DFT results

A 2D sheet of α-zirconium nitride bromide (3-layer-thick film) was studied in r2SCAN+D3(BJ), where its me* equals 0.34 m_e. Within SevenNet-l3i5+D3(BJ) (machine-learned potential), Hf2S6Sn (#12) is found to have a G_VRH of 25.77 GPa, a VRH-averaged elastic modulus E of 64.45 GPa and a Poisson's ratio νH in the Hill approximation of 0.251.